Calculated properties

When copper chromium disulfide (CuCrS₂) (#156) is calculated with DFT (r2SCAN), the unsigned quadrupole coupling constant (QCC) of Cr is 3.20 MHz and the highest Cr NQR frequency is 1.60 MHz.

When InCrO₄Cl (#12) is calculated with DFT (r2SCAN), the unsigned quadrupole coupling constant (QCC) of Cr is 2.03 MHz, the highest Cr NQR frequency is 1.12 MHz, the EFG tensor eigenvalue Vzz for Cl is -12.5 ×10²¹ V/m², the Cl-site field-gradient asymmetry parameter is 0.61, the unsigned quadrupole coupling constant (QCC) of Cl is 24.8 MHz and the highest Cl NQR frequency is 13.1 MHz.

We ran DFT (r2SCAN) on TiNbMnRu (P4mm) and found that its unsigned quadrupole coupling constant (QCC) of Nb is 5.23 MHz, its highest Nb NQR frequency is 0.872 MHz, its EFG tensor eigenvalue Vzz for Mn is 0.27 ×10²¹ V/m², its Mn-site field-gradient asymmetry parameter is 0.00, its unsigned quadrupole coupling constant (QCC) of Mn is 2.16 MHz and its highest Mn NQR frequency is 0.647 MHz.

When Cs₂Sr(CO₃)₂ (#166) is calculated with DFT (r2SCAN), the unsigned quadrupole coupling constant (QCC) of O is 7.63 MHz and the highest O NQR frequency is 2.02 MHz.

When C₈H₆Br₂Cu₂N₄ (#14) is calculated with r2SCAN+rVV10, the unsigned quadrupole coupling constant (QCC) of Br is 89.2 MHz and the highest Br NQR frequency is 45.3 MHz.

When BaMgS₂ (#129) is calculated with r2SCAN+rVV10, the unsigned quadrupole coupling constant (QCC) of Mg is 0.142 MHz and the highest Mg NQR frequency is 0.042 MHz.

We ran DFT (r2SCAN) on BaRh₃BAs (#63) and found that its unsigned quadrupole coupling constant (QCC) of B is 0.135 MHz, its highest B NQR frequency is 0.067 MHz, its EFG tensor eigenvalue Vzz for As is -13.4 ×10²¹ V/m², its As-site field-gradient asymmetry parameter is 0.01, its unsigned quadrupole coupling constant (QCC) of As is 101 MHz and its highest As NQR frequency is 50.3 MHz.

We ran r2SCAN+U on KLiPuCl₆ (#163) and found that its unsigned quadrupole coupling constant (QCC) of Li is 0.015 MHz, its highest Li NQR frequency is 0.008 MHz, its EFG tensor eigenvalue Vzz for Cl is 5.68 ×10²¹ V/m², its Cl-site field-gradient asymmetry parameter is 0.52, its unsigned quadrupole coupling constant (QCC) of Cl is 11.2 MHz and its highest Cl NQR frequency is 5.86 MHz.

When Ni4In (I4/m) is calculated with DFT (r2SCAN), the unsigned quadrupole coupling constant (QCC) of In is 13.8 MHz and the highest In NQR frequency is 2.29 MHz.

We ran DFT (r2SCAN) on Sr2CuGe2O7 (P-421m) and found that its unsigned quadrupole coupling constant (QCC) of Cu is 110 MHz, its highest Cu NQR frequency is 55.0 MHz, its EFG tensor eigenvalue Vzz for Ge is 9.30 ×10²¹ V/m², its Ge-site field-gradient asymmetry parameter is 0.71, its unsigned quadrupole coupling constant (QCC) of Ge is 44.1 MHz and its highest Ge NQR frequency is 7.04 MHz.

We ran DFT (r2SCAN) on Zr4NiGe (I422) and found that its unsigned quadrupole coupling constant (QCC) of Ni is 7.17 MHz, its highest Ni NQR frequency is 3.58 MHz, its EFG tensor eigenvalue Vzz for Ge is 9.50 ×10²¹ V/m², its Ge-site field-gradient asymmetry parameter is 0.00, its unsigned quadrupole coupling constant (QCC) of Ge is 45.0 MHz and its highest Ge NQR frequency is 7.50 MHz.

We ran DFT (r2SCAN) on MnRh₄Ge₂ (#166) and found that its unsigned quadrupole coupling constant (QCC) of Ge is 4.58 MHz and its highest Ge NQR frequency is 0.764 MHz.

We ran DFT (r2SCAN) on ScZrRhZn (#99) and found that its unsigned quadrupole coupling constant (QCC) of Zn is 7.47 MHz and its highest Zn NQR frequency is 2.24 MHz.

We ran DFT (r2SCAN) on Cs2KCmF6 (P-1) and found that its unsigned quadrupole coupling constant (QCC) of K is 0.301 MHz and its highest K NQR frequency is 0.152 MHz.

We ran DFT (r2SCAN) on CoIr₃Ga₄ (#139) and found that its unsigned quadrupole coupling constant (QCC) of Ga is 5.90 MHz and its highest Ga NQR frequency is 3.01 MHz.

We ran r2SCAN+rVV10 on LaBr2F (P63/mmc) and found that its unsigned quadrupole coupling constant (QCC) of Br is 14.5 MHz, its highest Br NQR frequency is 7.27 MHz, its EFG tensor eigenvalue Vzz for F is -4.98 ×10²¹ V/m² and its F-site field-gradient asymmetry parameter is 0.00.

When trigonal Bi₂Ge₂Te₅ is calculated with r2SCAN+rVV10, the unsigned quadrupole coupling constant (QCC) of Ge is 1.09 MHz and the highest Ge NQR frequency is 0.182 MHz.

We ran DFT (r2SCAN) on La(SO₄)Cl (#14) and found that its unsigned quadrupole coupling constant (QCC) of S is 2.46 MHz, its highest S NQR frequency is 1.40 MHz, its EFG tensor eigenvalue Vzz for Cl is -3.34 ×10²¹ V/m², its Cl-site field-gradient asymmetry parameter is 0.48, its unsigned quadrupole coupling constant (QCC) of Cl is 6.61 MHz and its highest Cl NQR frequency is 3.43 MHz.

When NaLiZn₂F₆ (#15) is calculated with DFT (r2SCAN), the unsigned quadrupole coupling constant (QCC) of Li is 0.097 MHz, the highest Li NQR frequency is 0.053 MHz, the EFG tensor eigenvalue Vzz for Zn is -4.56 ×10²¹ V/m², the Zn-site field-gradient asymmetry parameter is 0.89, the unsigned quadrupole coupling constant (QCC) of Zn is 13.5 MHz and the highest Zn NQR frequency is 3.63 MHz.

We ran DFT (r2SCAN) on Sr₂NiIr₃As₄ (#115) and found that its unsigned quadrupole coupling constant (QCC) of Ni is 4.40 MHz and its highest Ni NQR frequency is 2.20 MHz.

We ran r2SCAN+U on BaMoOF₄ (#57) and found that its unsigned quadrupole coupling constant (QCC) of Mo is 4.26 MHz, its highest Mo NQR frequency is 1.17 MHz, its EFG tensor eigenvalue Vzz for O is -2.70 ×10²¹ V/m², its O-site field-gradient asymmetry parameter is 0.76, its unsigned quadrupole coupling constant (QCC) of O is 1.67 MHz and its highest O NQR frequency is 0.459 MHz.

We ran DFT (r2SCAN) on NaCeBe₂H₈ (#148) and found that its unsigned quadrupole coupling constant (QCC) of Be is 0.576 MHz and its highest Be NQR frequency is 0.288 MHz.

We ran DFT (r2SCAN) on Sc₅MgIn₃ (#193) and found that its unsigned quadrupole coupling constant (QCC) of In is 118 MHz and its highest In NQR frequency is 19.3 MHz.

When LiBa₂GaS₄ (#11) is calculated with r2SCAN+rVV10, the unsigned quadrupole coupling constant (QCC) of Ga is 5.21 MHz and the highest Ga NQR frequency is 2.75 MHz.